Calculated properties

[r²SCAN with semicore states] amorphous Ga-Zn-O with Ga:Zn = 1:5, O atom (bonded to 1 Ga and 2 Zn at 1.81 to 1.99 Å), pristine structure from quench run 2 (remark: such values missed their lab check; a learned potential made the glass): nuclear quadrupole coupling constant C_Q of ¹⁷O = 3.45 MHz
[transition-state theory on r²SCAN+rVV10] porous OSG (SiCOH) with CH3/Si = 2/3 (Si27C18O45H54 cell), reaction Si-CH3 + H2O → Si-OH + CH4 of one molecule with one Si-CH3 bond, one bond selected for low E_TS, r = 1.83 Å, θ(Si–C–X) = 110°/110°/112°, nearest neighbors of attacked Si: 3 O and 1 C, of leaving C: 3 H and 1 Si (remark: not checked against measurements; the glass is a bond-switching model; may be several orders of magnitude too high; no tunnelling or back reaction): lg k at 25 °C (rate constant k in s⁻¹, reactant molecule already beside the bond) = -20.7, log₁₀ of the pseudo-first-order rate constant per bond in s⁻¹, in equilibrium with gas at 1 bar and 25 °C = -21.7
[r2SCAN] amorphous In-Zn oxide (In:Zn = 1:3), In atom (bonded to 5 O and 1 H; to 6 O without the defect; 1.85 Å from the defect) at an O vacancy holding two H (charge +2; as one H on metal and a hydroxyl; the missing O was bonded to 3 In and 1 Zn; nearest metals Zn at 2.1 Å, In at 2.1 Å, In at 2.2 Å, In at 2.7 Å and Zn at 2.8 Å) (remark: not checked against measurements; a learned potential made the glass; without the cell's charged background, about 0.2 eV higher per unit of positive charge; with the core hole its sign may differ): In 1s XPS binding energy shift (initial-state approximation) referenced to the mean of all In sites in the defect-free film = 0.14 eV, change in the atom's initial-state In 1s binding energy on introducing the defect = 0.25 eV
[HSE06 on r²SCAN geometries] amorphous In-Ga-Zn oxide (In:Ga:Zn = 4:1:1), In atom (with a share of the trapped electrons; neighbours O at 2.18, 2.19, 2.23 and 2.56 Å; nearest metal In at 2.95 Å; 1.73 Å from the defect) at an O vacancy holding one H (charge -1; as H on metal; the missing O was bonded to 2 In and 1 Ga; nearest metals In at 1.7 Å, In at 1.8 Å, In at 2.1 Å, In at 3.0 Å and In at 3.6 Å) (remark: such values missed their lab check, which had only other elements; a learned potential made the glass; it may ionize in a larger cell; metals trap two of the electrons, and in HSE06 such forms are almost never as stable as charge +1): ¹¹⁵In NMR quadrupolar coupling parameter C_Q = 200 MHz, electric-field-gradient (EFG) asymmetry η = 0.64
[transition-state theory on rev-vdW-DF2//r²SCAN+rVV10] Si(001)-2x1:H, reaction H* + H* → H2(g) (recombinative desorption) at the two atoms of one dimer (Ge-H and Ge-H), cell cross-section 2.36 nm² parallel to the surface (remark: r2SCAN+rVV10 missed its lab check on barriers): log10 of the rate constant in s⁻¹ at 400 °C = -1.0, log10 of the rate constant in s⁻¹ at 600 °C = 2.4, log10 of the rate constant in s⁻¹ at 800 °C = 4.5, log10 of the rate constant in s⁻¹ at 1000 °C = 6.0
[HSE06] SiO2 on Si0.75Ge0.25(001) strained to Si, Si dangling bond (backed by two Si and one Ge, a centre of the Pb family) near the interface, 0.9 Å into the Si0.75Ge0.25 from interface 1, total charge -1, reaction: Si-H + H in a bond of the channel → bare Si + H2 (remark: one path at one site in one model; the bonds that change differ from those named; the products have a lower arrangement; this method missed its lab check): energy of the final state relative to the neutral dangling bond alone, H2 in the gas and an electron at the conduction edge of Si0.75Ge0.25 = -0.07 eV
[ωB97M-V//ωB97X-D3(BJ)] gaseous Zn(tBu), name: (tert-butyl)zinc (remark: not checked against measurements): vertical IP = 6.72 eV, adiabatic ionization energy = 6.60 eV, electron affinity (vertical) = 0.81 eV, AEA = 0.88 eV, VDE of the anion = 0.95 eV
[rev-vdW-DF2] reaction SiO* → O* + Si* on Mo/Si-terminated tetragonal MoSi2(110) (remark: not checked against measurements): reaction energy with each species adsorbed separately = -0.46 eV
[HISS] F on O's site in amorphous In-Ga-Zn oxide (In:Ga:Zn = 2:1:3), at an O site originally bonded to Zn at 1.98 Å, Zn at 2.02 Å, In at 2.07 Å, In at 2.23 Å (remark: a learned potential made the glass; not checked against measurements; one site in one model; includes a lasting rearrangement of the glass): (+/-) charge transition level below the CBM = -1.09 eV
[scalar-relativistic LDA] free pair of neutral tellurium and lanthanum atoms, lowest-lying state found, measured from the free-atom dissociation limit (remark: not checked against measurements): interaction energy ΔE_int at 1.4 Å = 71.97 eV, interaction energy ΔE_int at 1.5 Å = 49.49 eV, interaction energy ΔE_int at 1.6 Å = 33.80 eV, interaction energy ΔE_int at 1.8 Å = 13.95 eV, interaction energy ΔE_int at 2 Å = 3.110 eV, interaction energy ΔE_int at 2.2 Å = -2.255 eV
[r2SCAN] GaP (gallium(III) phosphide) in F-43m, stretched along [111], otherwise unconstrained: volume change at 15% tensile strain = 11.9 %, volume change at 17.5% tensile strain = 14.4 %
[r²SCAN+rVV10//rev-vdW-DF2] an adlayer of C2H5 on Al/Ir-terminated IrAl(110), 1.02 nm² cell (remark: not checked against measurements; a forced packing, past saturation): adsorbate formation energy averaged over the layer, 9.8 nm⁻², with chemical potentials set by CH4(g) and H2(g) = 2.07 eV
[HSE06] C (carbon) in Fd-3m, Cl(C) defect: 0–0 transition energy for electron capture starting from charge state +1 = 2.73 eV, structural relaxation energy after a defect of charge +1 captures an electron = 0.70 eV, avg. phonon energy (e⁻ capture at q = +1) = 73 meV, lower-bound estimate of the Huang–Rhys parameter S for electron trapping in charge state +1 = 9.6, classical barrier for electron capture by multiphonon emission at a center of charge +1 = 1.46 eV, free-to-bound emission peak (radiative electron capture, initial q = +1) = 2.03 eV
[PBEsol] Pca2₁ ZrO2 with Gd on 12.5% and Nb on 12.5% of the cation sites, 0 GPa, one Zr24Gd4Nb4O64 quasirandom supercell, spatially uniform +P to −P switching, cross-plane oxygen motion through Pbcm (remark: the same calculation in r2SCAN+rVV10 missed its lab check; real films switch at far lower fields): intrinsic coercive field from the maximum slope of the switching path, forward = 13.3 MV/cm, intrinsic coercive field from max. dE/dP along the path, backward switching = 14.0 MV/cm
[transition-state theory on rev-vdW-DF2//r²SCAN+rVV10] amorphous Al2O3 film surface with an areal OH density of 7.2/nm², isopropoxodimethylaluminium adsorbed on a full inhibitor layer of acetylacetone (enol) (bound by Hacac + OH* → C5H7O2* + H2O; 3.6 per nm²), less one molecule per cell,, A = 1.11 nm², P = 10 Pa (remark: not checked against measurements; a better pose may have been missed; one patch of a glass that a learned potential made; the slab has a lower form; with estimated vibrations): base-10 logarithm of the equilibrium fractional coverage of the intact adsorbate at 250 °C, without reactions = -7.3
[r²SCAN+rVV10] wz-Al0.67Sc0.33N with Ge and compensating vacancies on 12.5% and 4.17% of the cation lattice sites, respectively, stress-free, Al24Sc16Ge6N48 SQS supercell, one configuration, monodomain (remark: not checked against measurements): e33 = 2.28 C/m2, e31 = -0.45 C/m2, e15 = -0.26 C/m2, effective piezoelectric stress coefficient e31,f of a clamped film = -1.66 C/m2